{"formula": "Hf3Pt/a-SiO2", "xc": "r²SCAN", "remark": "a learned potential made the glass", "effective work function (EWF) [eV]": 3.70, "vacuum work function of the separated metal slab [eV]": 3.53, "unrelaxed work of separation [J/m²]": 2.97}
{"formula": "Cr3Ti/a-ZrO2", "xc": "r²SCAN", "remark": "a learned potential made the glass; this method failed a lab check: effective work function on HfO₂", "effective work function (EWF) [eV]": 3.93}
{"formula": "Hf3Ni/a-HfO2", "xc": "r²SCAN", "remark": "a learned potential made the glass; this method failed a lab check: effective work function on HfO₂", "effective work function (EWF) [eV]": 3.48}
{"formula": "Ta3Ag/a-ZrO2", "xc": "r²SCAN", "remark": "a learned potential made the glass; this method failed a lab check: effective work function on HfO₂", "effective work function (EWF) [eV]": 3.90}
{"formula": "TaW on amorphous Al2O3", "xc": "r²SCAN", "remark": "a learned potential made the glass; this method failed a lab check: effective work function on HfO₂", "effective work function (EWF) [eV]": 3.75}
{"formula": "Zr3Cu on amorphous Al2O3", "xc": "r²SCAN", "remark": "a learned potential made the glass; this method failed a lab check: effective work function on HfO₂", "effective work function (EWF) [eV]": 3.81}
{"formula": "Mo3Y/a-Al2O3", "xc": "r²SCAN", "remark": "a learned potential made the glass; this method failed a lab check: effective work function on HfO₂", "effective work function (EWF) [eV]": 3.55}
{"formula": "Au3Pt/a-Al2O3", "xc": "r²SCAN", "remark": "a learned potential made the glass; this method failed a lab check: effective work function on HfO₂", "effective work function (EWF) [eV]": 5.20}
{"formula": "AlCa on amorphous Al2O3", "xc": "r²SCAN", "remark": "a learned potential made the glass; this method failed a lab check: effective work function on HfO₂", "effective work function (EWF) [eV]": 3.22}
{"formula": "Ir3Sn/a-HfO2", "xc": "r²SCAN", "remark": "a learned potential made the glass; this method failed a lab check: effective work function on HfO₂", "effective work function (EWF) [eV]": 4.49}
{"formula": "AlTi/a-ZrO2", "xc": "r²SCAN", "remark": "a learned potential made the glass; this method failed a lab check: effective work function on HfO₂", "effective work function (EWF) [eV]": 3.78}
{"formula": "Sr3Ir/a-ZrO2", "xc": "r²SCAN", "remark": "a learned potential made the glass; this method failed a lab check: effective work function on HfO₂", "effective work function (EWF) [eV]": 3.52}
{"formula": "Ti3Tl/a-HfO2", "xc": "r²SCAN", "remark": "a learned potential made the glass; this method failed a lab check: effective work function on HfO₂", "effective work function (EWF) [eV]": 3.68}
{"formula": "HfPb on amorphous Al2O3", "xc": "r²SCAN", "remark": "a learned potential made the glass; this method failed a lab check: effective work function on HfO₂", "effective work function (EWF) [eV]": 4.11}
{"formula": "Pd3Cu on amorphous ZrO2", "xc": "r²SCAN", "remark": "a learned potential made the glass; this method failed a lab check: effective work function on HfO₂", "effective work function (EWF) [eV]": 4.81}
{"formula": "BeMg/a-HfO2", "xc": "r²SCAN", "remark": "a learned potential made the glass; this method failed a lab check: effective work function on HfO₂", "effective work function (EWF) [eV]": 3.25}
{"formula": "Ni3Cu/a-SiO2", "xc": "r²SCAN", "remark": "a learned potential made the glass", "effective work function (EWF) [eV]": 4.24, "vacuum work function of the separated metal slab [eV]": 4.40, "unrelaxed work of separation [J/m²]": 0.684}
{"formula": "AlY/a-ZrO2", "xc": "r²SCAN", "remark": "a learned potential made the glass; this method failed a lab check: effective work function on HfO₂", "effective work function (EWF) [eV]": 3.57}
{"formula": "Zr3Ag on amorphous HfO2", "xc": "r²SCAN", "remark": "a learned potential made the glass; this method failed a lab check: effective work function on HfO₂", "effective work function (EWF) [eV]": 3.53}
{"formula": "Ti3Tc/a-Al2O3", "xc": "r²SCAN", "remark": "a learned potential made the glass; this method failed a lab check: effective work function on HfO₂", "effective work function (EWF) [eV]": 3.77}
{"formula": "AlTc/a-ZrO2", "xc": "r²SCAN", "remark": "a learned potential made the glass; this method failed a lab check: effective work function on HfO₂", "effective work function (EWF) [eV]": 3.93}
{"formula": "Cu3Ga/a-HfO2", "xc": "r²SCAN", "remark": "a learned potential made the glass; this method failed a lab check: effective work function on HfO₂", "effective work function (EWF) [eV]": 4.01}
{"formula": "nickel/a-HfO2", "xc": "r²SCAN", "remark": "a learned potential made the glass; this method failed a lab check: effective work function on HfO₂", "effective work function (EWF) [eV]": 4.21}
{"formula": "TaV/a-SiO2", "xc": "r²SCAN", "remark": "a learned potential made the glass", "effective work function (EWF) [eV]": 4.15, "vacuum work function of the separated metal slab [eV]": 3.93, "unrelaxed work of separation [J/m²]": 2.38}
{"formula": "Al3Lu/a-Al2O3", "xc": "r²SCAN", "remark": "a learned potential made the glass; this method failed a lab check: effective work function on HfO₂", "effective work function (EWF) [eV]": 3.59}
{"formula": "Os3Lu/a-SiO2", "xc": "r²SCAN", "remark": "a learned potential made the glass", "effective work function (EWF) [eV]": 3.67, "vacuum work function of the separated metal slab [eV]": 2.94, "unrelaxed work of separation [J/m²]": 1.88}
{"formula": "Os3Ir/a-ZrO2", "xc": "r²SCAN", "remark": "a learned potential made the glass; this method failed a lab check: effective work function on HfO₂", "effective work function (EWF) [eV]": 4.50}
{"formula": "Ru3Hf on amorphous SiO2", "xc": "r²SCAN", "remark": "a learned potential made the glass", "effective work function (EWF) [eV]": 4.29, "vacuum work function of the separated metal slab [eV]": 4.08, "unrelaxed work of separation [J/m²]": 1.68}
{"formula": "Al3Ru on amorphous SiO2", "xc": "r²SCAN", "remark": "a learned potential made the glass", "effective work function (EWF) [eV]": 3.88, "vacuum work function of the separated metal slab [eV]": 4.12, "unrelaxed work of separation [J/m²]": 0.717}
{"formula": "Cu3Fe on amorphous ZrO2", "xc": "r²SCAN", "remark": "a learned potential made the glass; this method failed a lab check: effective work function on HfO₂", "effective work function (EWF) [eV]": 4.07}
{"formula": "W3Os/a-HfSiO4", "xc": "r²SCAN", "remark": "a learned potential made the glass; this method failed a lab check: effective work function on HfO₂", "effective work function (EWF) [eV]": 4.30}
{"formula": "Au3Ag/a-HfO2", "xc": "r²SCAN", "remark": "a learned potential made the glass; this method failed a lab check: effective work function on HfO₂", "effective work function (EWF) [eV]": 4.53}